DFT results

[PET-OMat-S+D3(BJ) (machine-learned potential)] AlB2PAs2 [Imm2, #44]: enthalpy of formation = -0.13 eV/atom
[HSE06] ordered Al2Se2Te0.5S0.5 [Pmm2, #25]: computed band gap = 3.30 eV
[r2SCAN] chalcopyrite CuGaSe2: Hill shear modulus = 32.39 GPa, E_VRH = 84.24 GPa, second-order elastic constant C11 = 97.49 GPa, second-order elastic constant C12 = 56.19 GPa, second-order elastic constant C13 = 56.94 GPa, second-order elastic constant C33 = 98.03 GPa
[PET-MAD-S 1.6+D3(BJ) (machine-learned potential)] ordered Hg0.25Zn0.5Cd0.25S [Pm, #6]: Hill shear modulus = 20.13 GPa, E_VRH = 54.79 GPa, ω_max(Γ) of the simulation cell = 333.2 cm⁻¹, mixing enthalpy with respect to Amm2 HgZn3S4 and Amm2 HgCd3S4 = 16.66 meV atom⁻¹, Poisson's ratio (Voigt–Reuss–Hill average) = 0.361, polycrystalline longitudinal sound velocity = 4.156 km s⁻¹
[optB86b-vdW] TlSe-type In0.5Ga0.5Te, substitutional Cd on the Ga site, 1 in every 8 substituted (remark: doubtful: it includes the strain energy of another functional's geometry): substitution energy = 0.08 eV
[LDA] SnGe2Si4 [R3m], neutral Si vacancy (site 5 of 8), 42-atom cell, from the pure elements (remark: doubtful: it includes the strain energy of another functional's geometry): formation energy = 1.78 eV
[PET-OMAD-S (machine-learned potential)] Mg2Zn3Ga4 [Fmmm, #69], (110) slab, d_slab = 4.4 Å (remark: doubtful: the cells may differ in a second way, such as a distortion that only some of them made, so their differences needn't come from the stated change): surface energy σ = 0.71 J/m2
[r2SCAN] Tl2ZrSe3 [P2_1/m, #11], (010) slab, d_slab = 6.0 Å: surface energy σ = 0.40 J/m2